Task: estimate the r2SCAN+U result for WO2 (space group P4_2/mnm).
Answer: enthalpy of formation -1.99 eV per atom
Measurements on WO2 (P21/c) find a formation enthalpy of -137 kcal/mol.

Q: What does DFT-r2SCAN give for CaMgCoH6 (space group F-43m)?
A: The enthalpy of formation is -0.39 eV per atom.

Q: What does DFT-r2SCAN give for Tm4PtAl (space group F-43m)?
A: The enthalpy of formation is -0.74 eV per atom.

Task: estimate the DFT-r2SCAN result for normal spinel CoGa2O4.
Answer: enthalpy of formation -1.84 eV per atom

Q: What does r2SCAN+rVV10 give for ZnGeSe3 (space group I-42d)?
A: The enthalpy of formation is -0.49 eV per atom.

Task: estimate the r2SCAN+D4 result for AlSi3Te6 (space group P312).
Answer: enthalpy of formation -0.15 eV per atom

Task: estimate the r2SCAN+rVV10 result for WSeS (space group P-6m2).
Answer: enthalpy of formation -0.75 eV per atom

Task: estimate the r2SCAN+U result for BiFeO4 (space group I4_1md).
Answer: enthalpy of formation -1.26 eV per atom